Cs2SnF6 [#164] / r²SCAN's bands fitted to HSE06's (with spin-orbit coupling) / band gap used in the calculation (HSE06 with spin-orbit coupling): 7.98 eV
Tl2CdGeTe4 [#121], gap: HSE06, wavelength: 589, thickness: 500 / an independent-particle absorption spectrum (r²SCAN, shifted to HSE06's gap) / calculated absorption onset relative to the band gap: 0.44 eV / RI at 589 nm: 3.95 / birefringence at 589 nm: 0.531
Cs2MgSnTe4 [#121] / hybrid DFT (HSE06) / calculated band gap: 1.92 eV
Sn2Se3 [P-3m1] / Eliashberg theory (on r²SCAN's linear response, with PBEsol's spin-orbit correction) / γ (r2SCAN, with SOC correction if any): 6.28 mJ/(mol K²) / r2SCAN superconducting critical temperature from the anisotropic Eliashberg equations with any spin–orbit coupling (SOC) correction applied: 2.9 K / dimensionless e-ph coupling constant: 0.74 / superconducting critical temperature Tc (isotropic Migdal–Eliashberg, r2SCAN, with any spin–orbit coupling correction): 2.7 K / relative spread of the superconducting gap over the Fermi surface (r2SCAN, with any SOC correction): 58 % / clean-limit λL (r2SCAN, SOC-corrected where applicable): 102 nm
Zn3In2Se6 [#146] / hybrid DFT (HSE06) / calculated minimum direct energy gap: 1.86 eV / calculated band gap with SOC: 1.76 eV
cubic perovskite SrMoO3, (110) surface / DFT (r2SCAN) / work function φ: 3.66 eV
NaCu2PSe4 [#121], (001) surface / DFT (r2SCAN) / specific surface energy: 0.30 J/m²
Be2TeS [I-42d] / hybrid DFT (HSE06) / calculated band gap: 2.97 eV